formula & space group & system & theory & result & measured \\
\hline
WAlO$_4$ & C2/m, No. 12 & - & DD-PBE0 & theoretical widest band gap in the vicinity of the Fermi level 2.616 eV; theoretical E$_{gap}$ (HOMO-LUMO) 2.616 eV & - \\
MgZnSiO$_4$ & C2/m, No. 12 & neutral Mg monovacancy (VMg) (site 1 of 2), 28 atoms/cell & HSE06 & theoretical widest band gap in the vicinity of the Fermi level 4.340 eV; theoretical E$_{gap}$ (HOMO-LUMO) 0.216 eV; M$_{tot}$ per cell 2 Bohr magnetons; largest local magnetic moment (spin contribution) 0.309 Bohr magnetons & - \\
Mg$_3$VO$_4$ & Cmmm, No. 65 & substitutional Ta impurity at the vanadium site ($\mathrm{Ta_{V}}$), 1 out of 4 & HSE06 & theoretical widest band gap in the vicinity of the Fermi level 0.975 eV; theoretical E$_{gap}$ (HOMO-LUMO) 0.975 eV; M$_{tot}$ per cell 0.000 Bohr magnetons; largest local magnetic moment (spin contribution) 2.361 Bohr magnetons & - \\
Hf$_2$ZrS$_4$Se$_2$ & P3m1, No. 156 & - & GW (G0W0@HSE06) & theoretical widest band gap in the vicinity of the Fermi level 1.479 eV; theoretical E$_{gap}$ (HOMO-LUMO) 1.479 eV & - \\
AlPSiS & - & ultrathin sheet & HSE12s & theoretical widest band gap in the vicinity of the Fermi level 2.602 eV; theoretical E$_{gap}$ (HOMO-LUMO) 2.602 eV & - \\
InPS$_2$Se$_2$ & P1, No. 1 & - & GGA-PBEsol & theoretical widest band gap in the vicinity of the Fermi level 1.623 eV; theoretical E$_{gap}$ (HOMO-LUMO) 1.623 eV & - \\
MgHgSeTe & Pmm2 & Sb substituting for Te, 1 in 8 & r²SCAN & theoretical widest band gap in the vicinity of the Fermi level 0.648 eV; theoretical E$_{gap}$ (HOMO-LUMO) 0.000 eV & - \\
Mg2AgO6I & R3 & neutral I-on-Mg antisite (site 1 of 2), 40-atom cell & HSE06 & theoretical widest band gap in the vicinity of the Fermi level 1.741 eV; theoretical E$_{gap}$ (HOMO-LUMO) 1.186 eV; M$_{tot}$ per cell 1 Bohr magnetons; largest local magnetic moment (spin contribution) 0.252 Bohr magnetons & - \\
X1-La$_2$SiO$_5$ & - & substitutional Sr impurity at the La site (SrLa) (7-fold site), 1 out of 8 & HSE06 & theoretical widest band gap in the vicinity of the Fermi level 4.401 eV; theoretical E$_{gap}$ (HOMO-LUMO) 1.720 eV; M$_{tot}$ per cell 1 Bohr magnetons; largest local magnetic moment (spin contribution) 0.823 Bohr magnetons & La2SiO5 (P21/c): optical gap 4.94 eV (undoped, indirect-allowed Tauc plot, diffuse reflectance) \\
NbMo$_2$ReTe$_8$ & Pmm2, No. 25 & substitutional As impurity at the Te site (AsTe) (site 4 of 4), 1 out of 32 & r²SCAN & theoretical widest band gap in the vicinity of the Fermi level 0.391 eV; theoretical E$_{gap}$ (HOMO-LUMO) 0.000 eV & - \\
ferroelectric orthorhombic ZrO$_2$ & - & substitutional In impurity at the Zr site (InZr), 1 out of 8 & r²SCAN & theoretical widest band gap in the vicinity of the Fermi level 4.266 eV; theoretical E$_{gap}$ (HOMO-LUMO) 0.000 eV & undoped ZrO2 (phase not stated): band gap 5.8 eV (indirect) \\
SiO2 & P-1 & Pb substituting for Si (site 2 of 2), 1 in 12 & HSE06 & theoretical widest band gap in the vicinity of the Fermi level 4.590 eV; theoretical E$_{gap}$ (HOMO-LUMO) 4.590 eV & undoped SiO2 (phase not stated): band gap 8.6 eV \\